Simulation summary

formula, case, theory, remark, result
orthorhombic tritantalum pentanitride, "Sb_Ta center, site 8f (6 N, ⟨d⟩ = 2.09 Å), chemical potentials of the pure elements", HSE06 hybrid DFT, a hybrid suits this metal reservoir poorly; not checked against measurements, formation energy with the Fermi level at midgap 5.39 eV; stable charge state q at midgap EF 0.00 e; charge-state 0 formation energy (EF at the VB maximum) 5.39 eV
amorphous In-Ga-Zn-O (In:Ga:Zn = 2:2:1), "O atom (bonded to 1 In and 2 Ga at 1.85 to 2.12 Å), quenched structure 8, no defects", HSE06 on r2SCAN geometries, such values missed their lab check; a learned potential made the glass, ¹⁷O QCC (C_Q) 6.54 MHz
"amorphous SiO₂ with one OH group to six Si, containing one interstitial Ru atom", "charge state q = +1, electron chemical potential at midgap, average over the cells' most stable sites", HSE06 on r2SCAN geometries, not checked against measurements; the glass is a bond-switching model, solution energy (atomic Ru reference) -1.95 eV
"SiOCH model surface of methylated a-SiO₂ (2.8 Si-CH₃/nm², 1.4 OH/nm²)", "reaction [CHO2]* + Ru(EtCp)2 → EtCp* + [CHO2]Ru(EtCp) (Ru(EtCp)2 = bis(ethylcyclopentadienyl)ruthenium) at a full inhibitor layer of HCOOH (bound by HCOOH + OH* → CHO2* + H2O; 1.4 per nm²), 1.45 nm² supercell", HSE06-D3(BJ)//r2SCAN+rVV10, "not checked against measurements; from a constrained structure, not a true saddle; one patch of a glass that a learned potential made; the slab may have a lower form", ETS relative to the separated reactants 2.90 eV; transition-state energy relative to the adsorbed state 3.68 eV